DFT results

At the Boltzmann equation in r²SCAN level, tetragonal PdPbF4 (I4/mcm) (temperature: 300) shows an average κL (r2SCAN, 300 K) of 1.9 W/m-K.
According to Boltzmann equation in r²SCAN, beta-trilithium phosphate (temperature: 300) has an average κL (r2SCAN, 300 K) of 16.46 W/m-K, a lowest directional κL at room temperature (r2SCAN, phonon BTE) of 12.61 W/m-K, a max-to-min anisotropy ratio of the phonon thermal conductivity at room temperature from r²SCAN BTE calculations of 1.57, a mean relative phonon linewidth at room temperature (r2SCAN) of 1.1 % and a fractional contribution of intermode tunnelling to κph at room temperature from the phonon Boltzmann equation in r2SCAN of 3 %.
According to Boltzmann equation in r²SCAN, monoclinic BiHo6SbO6 (Cm) (temperature: 300) has an average κL (r2SCAN, 300 K) of 1.7 W/m-K, a lowest directional κL at room temperature (r2SCAN, phonon BTE) of 1.35 W/m-K, a max-to-min anisotropy ratio of the phonon thermal conductivity at room temperature from r²SCAN BTE calculations of 1.61, a mean relative phonon linewidth at room temperature (r2SCAN) of 4.3 % and a fractional contribution of intermode tunnelling to κph at room temperature from the phonon Boltzmann equation in r2SCAN of 15 %.
According to Boltzmann equation in r²SCAN, monoclinic GaRbSe2 (C2/c) (temperature: 300) has an average κL (r2SCAN, 300 K) of 0.66 W/m-K, a lowest directional κL at room temperature (r2SCAN, phonon BTE) of 0.26 W/m-K, a max-to-min anisotropy ratio of the phonon thermal conductivity at room temperature from r²SCAN BTE calculations of 5.63, a mean relative spectral width of the phonon modes at room temperature from Boltzmann transport theory at the r²SCAN level of 7.9 % and a fractional contribution of intermode tunnelling to κph at room temperature from the phonon Boltzmann equation in r2SCAN of 16 %.